Formula; Case; Functional; Remark; Energy of the heaped or upright form less the flat-lying form [eV]
a 3-atom Ni cluster on monolayer MoS2; unreacted with the surface; r²SCAN+rVV10; this method missed its lab check; 1.13
supported Ta_5 cluster on bare GaN(101̄0); unreacted with the surface; rev-vdW-DF2; "the same calculation in r2SCAN+rVV10 missed its lab check; a larger cell may hold a lower, longer shape; rests on an intact structure that is metastable against reacting with the surface"; 0.55
supported W_6 cluster on bare TiN(111), Ti-terminated; unreacted with the surface; RPBE; "the same calculation in r2SCAN+rVV10 missed its lab check; a larger cell may hold a lower, longer shape; the slab's magnetism may be an artefact"; 0.89
adsorbed Cu cluster of 3 atoms on alpha-cristobalite SiO₂ (101) having 4.9 Si-H sites per nm²; unreacted with the surface; PBEsol; "the same calculation in r2SCAN+rVV10 missed its lab check; rests on an intact structure that is metastable against reacting with the surface; the flat form may be barely stable, or a saddle"; 0.41
a 4-atom Pd cluster on bare α-Al2O3(0001); unreacted with the surface; HSE06+D3(BJ)//r²SCAN+rVV10; "the same calculation in r2SCAN+rVV10 missed its lab check; the flat form isn't level"; 0.26
5-atom Ag cluster on θ-TaN(0001) with a full layer of NH in the sites of the next N; unreacted with the surface; PBEsol; "the same calculation in r2SCAN+rVV10 missed its lab check; a larger cell may hold a lower, longer shape; an idealized termination"; -0.39